Calculated properties

SnTa(PO4)3 (space group R3c)
functional: r2SCAN meta-GGA
⟨V_Bader⟩(Sn): 9.1 Å³
⟨V_Bader⟩(Ta): 8.9 Å³
⟨V_Bader⟩(P): 2.7 Å³
⟨V_Bader⟩(O): 16.5 Å³

NaCdInCl₆ (space group P-31c, No. 163)
functional: r2SCAN+rVV10
⟨V_Bader⟩(Na): 9.4 Å³
⟨V_Bader⟩(Cd): 15.7 Å³
⟨V_Bader⟩(In): 13.5 Å³
⟨V_Bader⟩(Cl): 31.0 Å³

AgGaSn₃ (space group C2/m, No. 12)
functional: r2SCAN meta-GGA
⟨V_Bader⟩(Ag): 21.2 Å³
⟨V_Bader⟩(Ga): 20.9 Å³
⟨V_Bader⟩(Sn): 28.6 Å³

YCuAu (space group P-6m2, No. 187)
functional: r2SCAN meta-GGA
⟨V_Bader⟩(Y): 15.5 Å³
⟨V_Bader⟩(Cu): 17.7 Å³
⟨V_Bader⟩(Au): 26.8 Å³

CrNi₃Rh₄ (space group Pmma, No. 51)
functional: r2SCAN meta-GGA
⟨V_Bader⟩(Cr): 9.5 Å³
⟨V_Bader⟩(Ni): 10.6 Å³
⟨V_Bader⟩(Rh): 14.9 Å³

ScMgIn (space group P3m1, No. 156)
functional: r2SCAN meta-GGA
⟨V_Bader⟩(Sc): 14.2 Å³
⟨V_Bader⟩(Mg): 9.0 Å³
⟨V_Bader⟩(In): 43.2 Å³

Ni2VTeSe2 (space group P21/m)
functional: r2SCAN+rVV10
⟨V_Bader⟩(Ni): 12.1 Å³
⟨V_Bader⟩(V): 10.0 Å³
⟨V_Bader⟩(Te): 30.7 Å³
⟨V_Bader⟩(Se): 26.1 Å³

RbNa₂PSe₄ (space group P-42₁c, No. 114)
functional: r2SCAN+rVV10
⟨V_Bader⟩(Rb): 26.4 Å³
⟨V_Bader⟩(Na): 10.2 Å³
⟨V_Bader⟩(P): 14.9 Å³
⟨V_Bader⟩(Se): 38.1 Å³